Simulation summary

quartz-type GeO2, B incorporated on the Ge sublattice, charge 0, spin 1/2, about C1 symmetry, nucleus: O with 1 Ge at 1.78 Å, with the most spin
functional: DD-PBE0 on HSE06 geometries
¹⁷O isotropic hyperfine coupling constant: -43.2 MHz
anisotropic ¹⁷O hyperfine coupling constant b (A∥ = a + 2b): -139 MHz
¹⁷O C_Q: -15.2 MHz
site spin magnetisation (Voronoi-cell integration): 0.969 electrons